DFT results

NdCuBi2 in P4/nmm, (111) surface by r²SCAN+rVV10 => work function 4.00 eV
SrCa₂Be₂ZnSi₃ in #63, (334) slab by LDA => work function 3.79 eV
LiThCu₄ in #65, (131) slab by r²SCAN => work function 3.55 eV
MgNi₃B₂ in #180, (112̄0) slab, treated as non-magnetic by r²SCAN => work function 4.43 eV
Zr₅Al₂C₃ in #166, (011̄2) slab by r²SCAN => work function 3.36 eV
Y₂RuCu in #225, (111) slab by r²SCAN => work function 3.06 eV
TiW₂B₄ in #131, (110) slab by r²SCAN => work function 4.48 eV
Ti₄InAlN₂ in #59, (001) slab by r²SCAN => work function 3.92 eV
AlB2-type manganese diboride, (112̄2) slab by r²SCAN => work function 4.82 eV [measured: MnB2 (P6/mmm): work function = 4.13 eV (298 K)]
anti-CdI2-type Ti2O in P-3m1, (01-12) surface by r²SCAN => work function 3.59 eV
Au₄Zn in #12, (001) slab by r²SCAN => work function 5.03 eV
Fe₃Co₄Ge in #123, (112) slab by r²SCAN => work function 4.80 eV
Ba₂PdHO₂ in #71, (114) slab by r²SCAN+rVV10 => work function 3.51 eV
Re₂Si₃ in #139, (110) slab by r²SCAN => work function 4.82 eV
VW in Pm-3m, (211) surface by GGA-PBEsol => work function 4.17 eV
ErPt₃Ga₂ in #194, (101̄3) slab by r²SCAN => work function 4.22 eV